{"formula": "(In, Y)-codoped w-AlN with In on 12.5% and Y on 12.5% of cation sites", "case": "stress-free, Al36In6Y6N48 SQS supercell, one configuration", "xc": "r²SCAN+rVV10", "mean bond length around In [Å]": 2.140}